Computed values

[r²SCAN+D4] BaLuO6Cl [P312, no. 149] (remark: without LO-TO splitting): highest zone-center phonon = 685 cm⁻¹
[DFT (PBEsol)] Pt-Ru-Cu-Al compound PtRuCuAl3 [Pmm2, no. 25] (remark: without LO-TO splitting): highest zone-center phonon = 363 cm⁻¹
[MACE-MPA-0 (machine-learned potential)] InAl3N2As2 [Cm, no. 8] (remark: without LO-TO splitting): highest zone-center phonon = 628 cm⁻¹
[PET-MAD-S 1.6 (machine-learned potential)] Sc-Ru-In compound Sc3Ru2In3 [P-62m, no. 189] (remark: without LO-TO splitting): highest zone-center phonon = 225 cm⁻¹
[DFT (PBEsol)] Mg-V-Fe compound MgVFe4 [F-43m, no. 216], on the lattice of MgTiFe4 (remark: doubtful; without LO-TO splitting): highest zone-center phonon = 395 cm⁻¹
[SevenNet-l3i5 (machine-learned potential)] Zn2Ga3AlO8 (zinc gallium aluminum oxide) [R-3m, no. 166] (remark: without LO-TO splitting): highest zone-center phonon = 668 cm⁻¹
[r²SCAN+rVV10] WOBr3 [C2/m] (remark: without LO-TO splitting): highest zone-center phonon = 530 cm⁻¹
[PET-OMat-S (machine-learned potential)] Ga3Al2P2Sb3 [R3m], +6.75% shear strain between [11-20] and [1-100] (remark: without LO-TO splitting): highest zone-center phonon = 406 cm⁻¹